DFT results

With r²SCAN, we obtain for the 197Au Mössbauer spectrum of intermetallic Mg8Au6Al in R-3 a gold quadrupole splitting Δ of -1.10 mm/s, an electric field gradient Vzz at Au of -10.4 ×10²¹ V/m² and an asymmetry parameter of the electric field gradient at Au of 0.04.
With r2SCAN with spin–orbit coupling, we obtain for electrons in hexagonal Mg3BN3 a max. power factor/τ (T = 300 K) of 2.5 ×10¹⁰ W/(m K² s).
With r2SCAN with HSE06 band edges, we obtain for Nb on the Al site in monoclinic AlNbO4 (growth conditions most conducive to defect formation) a ΔHf (EF = E_VBM + Eg/2) of -1.43 eV.
Calculations on Sb-site Mo in BaSb2O6 in P-31m with HSE yield an ε(0/-) − Ev of 4.39 eV and an Ec − ε(0/-) of 0.44 eV.
With r²SCAN, we obtain for intermetallic Zr3Mn2Rh in P4/mmm a Néel point of 937 K, a T_MFA of 1410 K and a paramagnetic Curie–Weiss temperature of 1410 K.
With r2SCAN with HSE06 band edges, we obtain for O-site N in hafnium zirconium oxide Hf7ZrO16 in P-1 (2i site, fractional coordinates 0.39, 0.85, 0.98, growth regime where this defect forms most readily) (remark: further charges may be stable) a formation energy in the +2 charge state with the Fermi level at the valence band maximum of -0.03 eV, a formation energy in the 0 charge state with the Fermi level at the valence band maximum of 2.54 eV and a formation energy in the -1 charge state with the Fermi level at the valence band maximum of 3.99 eV.
With r²SCAN, we obtain for MgAu2Zn in P4/mmm an electric field gradient Vzz at Au of -5.24 ×10²¹ V/m² and an asymmetry parameter of the electric field gradient at Au of 0.84.
Calculations on the 193Ir Mössbauer spectrum of intermetallic SrMg4Ir in Pmma with r²SCAN yield an iridium quadrupole splitting Δ of -1.43 mm/s, an electric field gradient Vzz at Ir of -9.10 ×10²¹ V/m² and an asymmetry parameter of the electric field gradient at Ir of 0.35.
With r2SCAN with HSE06 band edges, we obtain for Nb-site Cr in BaNbSbO6 in P-31c (growth conditions most conducive to defect formation) a ΔHf (EF = E_VBM + Eg/2) of 1.23 eV.
With r²SCAN, we obtain for the 193Ir Mössbauer spectrum of calcium rhodium iridium nitride Ca2RhIrN2 in Pmmm an iridium quadrupole splitting Δ of -9.08 mm/s, an electric field gradient Vzz at Ir of -58.8 ×10²¹ V/m² and an asymmetry parameter of the electric field gradient at Ir of 0.06.
With r²SCAN, we obtain for 6H-perovskite LiBa3Ir2O9 a magnitude of CQ(Ir) of 275 MHz and an Ir NQR frequency ν_NQR (highest line) of 139 MHz.
Calculations on the lanthanum iron carbide LaFeC in C2/m with r2SCAN with spin–orbit coupling yield a magnetic anisotropy energy density of 0.11 MJ/m³ and a MCA energy of 0.037 meV per magnetic atom.